First-principles data

orthorhombic KZrF5 (Immm, orthorhombic); r2SCAN+D3(BJ)-ATM; wavenumber of the lowest-lying optical phonon at the Brillouin zone centre (negative if imaginary) 21.12 1/cm; mean high-frequency relative permittivity 1.878; static refractive index n(0) averaged over directions 1.371
tetragonal YSc2InN4 (P4/mmm, tetragonal), under biaxial strain of -1% in the (001) plane; MACE-MPA-0 (machine-learned potential); wavenumber of the lowest-lying optical phonon at the Brillouin zone centre (negative if imaginary) 49.98 1/cm